Calculated properties

HSE06 gives PrCd3P3 in No. 194 (remark: 4f levels left out) a computed band gap E_g of 0.98 eV.
r²SCAN gives SrIr2Ge2 in No. 139 a mean imaginary part of the interband dielectric function from 800 to 2500 nm of 14.